Simulation summary

We ran r2SCAN with HSE06 band edges on boron incorporated on the niobium sublattice (B_Nb) in ferroelectric lithium metaniobate in R3c, rhombohedral (in the growth that favours it most, with chemical potentials relative to the elements of -4.92 eV for B and -7.57 eV for Nb) (remark: not checked against measurements) and found that its formation energy with Fermi level at valence band top (charge +4) is -2.69 eV, its formation energy with Fermi level at valence band top (charge +3) is -2.09 eV, its formation energy with Fermi level at valence band top (charge +2) is 0.29 eV, its formation energy with Fermi level at valence band top (charge +1) is 1.93 eV, its formation energy with Fermi level at valence band top (charge 0) is 4.43 eV and its formation energy with Fermi level at valence band top (charge -2) is 7.44 eV. We ran HSE06 on Cd on Al's site in AlSb in F-43m (with the pure elements as reservoirs) (remark: not converged with the cell's size; not checked against measurements) and found that its formation energy with Fermi level at valence band top (charge 0) is 1.15 eV. We ran r2SCAN with HSE06 band edges on gadolinium incorporated on the boron sublattice (Gd_B) in Al7BN8 in Cm, monoclinic (an ordered alloy, in the growth that favours it most, with chemical potentials relative to the elements of -1.4 eV for Gd and -0.47 eV for B) (remark: the host itself is unstable; the chemical potentials are unsure; not converged with the cell's size; the guest's 4f shell is frozen; not checked against measurements) and found that its formation energy with Fermi level at valence band top (charge 0) is -0.88 eV and its formation energy with Fermi level in mid gap is -0.88 eV. We ran r2SCAN+rVV10 with HSE06 band edges on Y on Al's site in GaAlSb2 in P-4m2 (an ordered alloy, in the growth that favours it most, with chemical potentials relative to the elements of -2.4 eV for Y and -0.06 eV for Al) (remark: not checked against measurements) and found that its formation energy with Fermi level at valence band top (charge +2) is 3.02 eV, its formation energy with Fermi level at valence band top (charge 0) is 2.28 eV, its formation energy with Fermi level at valence band top (charge -1) is 3.72 eV, its formation energy with Fermi level at valence band top (charge -2) is 5.33 eV and its formation energy with Fermi level in mid gap is 2.28 eV. When germanium incorporated on the indium sublattice (Ge_In) in ordered In0.5Al0.5P in P-4m2, tetragonal (in the growth that favours it most, with chemical potentials relative to the elements of 0 eV for Ge and -0.71 eV for In) is calculated with r2SCAN with HSE06 band edges (remark: not checked against measurements), the formation energy with Fermi level at valence band top (charge +1) is -0.89 eV, the formation energy with Fermi level at valence band top (charge -1) is 3.06 eV and the formation energy with Fermi level in mid gap is 0.24 eV. We ran r2SCAN with HSE06 band edges on interstitial Pt in MgZn7Se8 in F-43m (an ordered alloy, in the growth that favours it most, with chemical potentials relative to the elements of -0.18 eV for Pt) (remark: a lower state may be missing; an unsure finite-size correction; not checked against measurements) and found that its formation energy with Fermi level at valence band top (charge +3) is 1.90 eV. We ran r2SCAN with HSE06 band edges on Li on Ti's site in rhombohedral BaTiO3 in R3m (in the growth that favours it most, with chemical potentials relative to the elements of -2.53 eV for Li and -8.9 eV for Ti) (remark: not checked against measurements) and found that its formation energy with Fermi level at valence band top (charge 0) is 3.07 eV, its formation energy with Fermi level at valence band top (charge -3) is 5.92 eV and its formation energy with Fermi level in mid gap is -0.02 eV. We ran HSE06 on a substitutional titanium atom (Ti_Si) in elemental silicon (with the pure elements as reservoirs) (remark: a hybrid suits this metal reservoir poorly; not checked against measurements) and found that its formation energy with Fermi level at valence band top (charge -1) is 3.11 eV. We ran HSE06 on nitrogen at an interstitial site (N_i) in IGZO in R3m, rhombohedral (with the pure elements as reservoirs) (remark: a lower state may be missing; not checked against measurements) and found that its formation energy with Fermi level at valence band top (charge +3) is -0.26 eV. We ran r2SCAN with HSE06 band edges on Mn on Al's site in Al8SbAs7 in F-43m (an ordered alloy, on the 16e site with 3 As + 1 Sb neighbours at a mean 2.49 Å, in the growth that favours it most, with chemical potentials relative to the elements of -0.43 eV for Mn and -0.36 eV for Al) (remark: not checked against measurements) and found that its formation energy with Fermi level at valence band top (charge 0) is 1.08 eV, its formation energy with Fermi level at valence band top (charge -1) is 1.92 eV and its formation energy with Fermi level in mid gap is 1.08 eV. We ran r2SCAN with HSE06 band edges on lithium incorporated on the aluminum sublattice (Li_Al) in ordered Sc0.125Al0.875N in Cm, monoclinic (an ordered alloy, on the 2a site with 4 N neighbours at a mean 1.91 Å, in the growth that favours it most, with chemical potentials relative to the elements of -0.56 eV for Li and -2.23 eV for Al) (remark: the host itself is unstable; the chemical potentials are unsure; not checked against measurements) and found that its formation energy with Fermi level at valence band top (charge +2) is 2.95 eV and its formation energy with Fermi level at valence band top (charge +1) is 3.48 eV. We ran r2SCAN with HSE06 band edges on rhodium incorporated on the cadmium sublattice (Rh_Cd) in zinc-blende cadmium monosulfide in F-43m, cubic (in the growth that favours it most, with chemical potentials relative to the elements of -0.25 eV for Rh and -0.72 eV for Cd) (remark: not checked against measurements) and found that its formation energy with Fermi level at valence band top (charge +2) is 0.80 eV, its formation energy with Fermi level at valence band top (charge +1) is 1.10 eV, its formation energy with Fermi level at valence band top (charge 0) is 1.82 eV, its formation energy with Fermi level at valence band top (charge -1) is 4.08 eV and its formation energy with Fermi level in mid gap is 1.82 eV. When Ca on Hf's site in HfZrO4 in P21 (an ordered alloy, in the growth that favours it most, with chemical potentials relative to the elements of -5.74 eV for Ca and -9.21 eV for Hf) is calculated with r2SCAN with HSE06 band edges (remark: not checked against measurements), the formation energy with Fermi level at valence band top (charge 0) is 3.48 eV, the formation energy with Fermi level at valence band top (charge -2) is 5.44 eV and the formation energy with Fermi level in mid gap is -0.27 eV. When Er on Ga's site in α-Ga2O3 in R-3c (in the growth that favours it most, with chemical potentials relative to the elements of -5.07 eV for Er and -0.17 eV for Ga) is calculated with r2SCAN with HSE06 band edges (remark: the guest's 4f shell is frozen; not checked against measurements), the formation energy with Fermi level at valence band top (charge 0) is 1.80 eV and the formation energy with Fermi level in mid gap is 1.80 eV. We ran r2SCAN with HSE06 band edges on Co on Ta's site in ferroelectric LiTaO3 in R3c (in the growth that favours it most, with chemical potentials relative to the elements of -1.77 eV for Co and -8.36 eV for Ta) (remark: not checked against measurements) and found that its formation energy with Fermi level at valence band top (charge -3) is 10.37 eV and its formation energy with Fermi level in mid gap is 1.74 eV. When calcium incorporated on the aluminum sublattice (Ca_Al) in ordered In0.25Al0.75P in P-43m, cubic (an ordered alloy, with the pure elements as reservoirs) is calculated with HSE06 (remark: not converged with the cell's size; not checked against measurements), the formation energy with Fermi level at valence band top (charge 0) is 1.64 eV. We ran r2SCAN+rVV10 with HSE06 band edges on titanium incorporated on the cadmium sublattice (Ti_Cd) in ordered Mg0.75Cd0.25Te in P-43m, cubic (an ordered alloy, in the growth that favours it most, with chemical potentials relative to the elements of -0.69 eV for Ti and 0 eV for Cd) (remark: not checked against measurements) and found that its formation energy with Fermi level at valence band top (charge +2) is -0.73 eV, its formation energy with Fermi level at valence band top (charge +1) is -0.25 eV, its formation energy with Fermi level at valence band top (charge 0) is 1.03 eV, its formation energy with Fermi level at valence band top (charge -1) is 4.32 eV and its formation energy with Fermi level in mid gap is 1.03 eV. We ran r2SCAN with HSE06 band edges on Ir on Al's site in Ga7AlAs8 in F-43m (an ordered alloy, in the growth that favours it most, with chemical potentials relative to the elements of -1.11 eV for Ir and -0.96 eV for Al) (remark: not checked against measurements) and found that its formation energy with Fermi level at valence band top (charge +2) is 2.11 eV, its formation energy with Fermi level at valence band top (charge -1) is 3.91 eV and its formation energy with Fermi level at valence band top (charge -2) is 5.39 eV. When manganese at an interstitial site (Mn_i) in alpha-dibismuth tritelluride (in the growth that favours it most, with chemical potentials relative to the elements of -0.81 eV for Mn) is calculated with r2SCAN+rVV10 with HSE06 band edges (remark: a lower state may be missing; not checked against measurements), the formation energy with Fermi level at valence band top (charge +2) is -0.40 eV and the formation energy with Fermi level in mid gap is 0.44 eV. When interstitial Si in MgZnSe2 in P-4m2 (an ordered alloy, with the pure elements as reservoirs) is calculated with HSE06 (remark: a lower state may be missing; the guest may have taken a host atom's site; not checked against measurements), the formation energy with Fermi level at valence band top (charge +4) is -1.03 eV. We ran r2SCAN with HSE06 band edges + a polaron self-interaction correction on strontium incorporated on the zinc sublattice (Sr_Zn) in ordered inverse spinel dizinc stannate in P4_122, tetragonal (on the 4c site with 4 O neighbours at a mean 1.99 Å, in the growth that favours it most, with chemical potentials relative to the elements of -5.67 eV for Sr and -2.18 eV for Zn) (remark: not converged with the cell's size; not checked against measurements) and found that its formation energy with Fermi level at valence band top (charge +1) is 0.62 eV. We ran r2SCAN with HSE06 band edges on tin incorporated on the silicon sublattice (Sn_Si) in zircon-type ZrSiO4 (in the growth that favours it most, with chemical potentials relative to the elements of -3.41 eV for Sn and -7.11 eV for Si) (remark: not converged with the cell's size; not checked against measurements) and found that its formation energy with Fermi level at valence band top (charge 0) is 2.53 eV, its formation energy with Fermi level at valence band top (charge -1) is 7.82 eV, its formation energy with Fermi level at valence band top (charge -2) is 12.85 eV and its formation energy with Fermi level in mid gap is 2.53 eV. We ran r2SCAN with HSE06 band edges on interstitial Ar in HfSiO4 in I41/amd (in the growth that favours it most, with chemical potentials relative to the elements of 0 eV for Ar) (remark: a lower state may be missing; the guest may have taken a host atom's site; not checked against measurements) and found that its formation energy with Fermi level at valence band top (charge +2) is 4.66 eV. When boron incorporated on the aluminum sublattice (B_Al) in rhombohedral lanthanum aluminium oxide in R-3c, rhombohedral (in the growth that favours it most, with chemical potentials relative to the elements of -5.8 eV for B and -7.18 eV for Al) is calculated with r2SCAN with HSE06 band edges (remark: not checked against measurements), the formation energy with Fermi level at valence band top (charge +4) is -0.55 eV. We ran r2SCAN with HSE06 band edges on chromium incorporated on the aluminum sublattice (Cr_Al) in ordered Ga0.25Al0.75P in P-43m, cubic (an ordered alloy, in the growth that favours it most, with chemical potentials relative to the elements of -1.01 eV for Cr and -1.35 eV for Al) (remark: the defect may not keep this charge in a larger cell; not checked against measurements) and found that its formation energy with Fermi level at valence band top (charge +2) is 1.66 eV. When iron at an interstitial site (Fe_i) in ordered PbZr0.5Ti0.5O3 in R3m, rhombohedral (in the growth that favours it most, with chemical potentials relative to the elements of -0.53 eV for Fe) is calculated with r2SCAN with HSE06 band edges (remark: a lower state may be missing; not checked against measurements), the formation energy with Fermi level at valence band top (charge +4) is -5.69 eV, the formation energy with Fermi level at valence band top (charge +3) is -4.41 eV, the formation energy with Fermi level at valence band top (charge +2) is -2.37 eV, the formation energy with Fermi level at valence band top (charge +1) is 0.32 eV, the formation energy with Fermi level at valence band top (charge 0) is 3.42 eV and the formation energy with Fermi level in mid gap is 1.41 eV. We ran r2SCAN+rVV10 with HSE06 band edges on molybdenum at an interstitial site (Mo_i) in ordered GeSe0.25S0.75 in P-1, triclinic (an ordered alloy, in the growth that favours it most, with chemical potentials relative to the elements of -1.78 eV for Mo) (remark: a lower state may be missing; not checked against measurements) and found that its formation energy with Fermi level at valence band top (charge +3) is 2.23 eV, its formation energy with Fermi level at valence band top (charge +2) is 2.56 eV, its formation energy with Fermi level at valence band top (charge +1) is 3.51 eV, its formation energy with Fermi level at valence band top (charge 0) is 4.16 eV, its formation energy with Fermi level at valence band top (charge -1) is 5.36 eV and its formation energy with Fermi level at valence band top (charge -2) is 6.44 eV. When boron incorporated on the oxygen sublattice (B_O) in bixbyite lanthanum sesquioxide (with the pure elements as reservoirs) is calculated with HSE06 (remark: not checked against measurements), the formation energy with Fermi level at valence band top (charge -3) is 21.95 eV. We ran r2SCAN+rVV10 with HSE06 band edges + a polaron self-interaction correction on rhodium incorporated on the arsenic sublattice (Rh_As) in monoclinic diarsenic triselenide in P2_1/c, monoclinic (on the 4e site with 3 Se neighbours at a mean 2.42 Å, in the growth that favours it most, with chemical potentials relative to the elements of -1.73 eV for Rh and -0.34 eV for As) (remark: not checked against measurements) and found that its formation energy with Fermi level at valence band top (charge +1) is 1.66 eV. We ran r2SCAN with HSE06 band edges on phosphorus incorporated on the oxygen sublattice (P_O) in cubic strontium titanium trioxide (in the growth that favours it most, with chemical potentials relative to the elements of -0.27 eV for P and -4.2 eV for O) (remark: not checked against measurements) and found that its formation energy with Fermi level at valence band top (charge +2) is -1.21 eV and its formation energy with Fermi level at valence band top (charge +1) is 1.01 eV. When rhodium incorporated on the carbon sublattice (Rh_C) in silicon carbodiimide nitride in Aea2, orthorhombic (with chemical potentials relative to the elements of 0 eV for Rh and 0 eV for C) is calculated with r2SCAN with HSE06 band edges (remark: the host itself is unstable; the chemical potentials are unsure; not converged with the cell's size; an unsure finite-size correction; not checked against measurements), the formation energy with Fermi level at valence band top (charge -3) is 17.21 eV, the formation energy with Fermi level at valence band top (charge -4) is 22.95 eV and the formation energy with Fermi level at valence band top (charge -5) is 29.51 eV. We ran r2SCAN with HSE06 band edges on palladium incorporated on the germanium sublattice (Pd_Ge) in rutile germanium(IV) oxide (in the growth that favours it most, with chemical potentials relative to the elements of -0.08 eV for Pd and -3.25 eV for Ge) (remark: not checked against measurements) and found that its formation energy with Fermi level at valence band top (charge 0) is 1.09 eV, its formation energy with Fermi level at valence band top (charge -1) is 4.37 eV, its formation energy with Fermi level at valence band top (charge -2) is 8.49 eV and its formation energy with Fermi level in mid gap is 1.09 eV.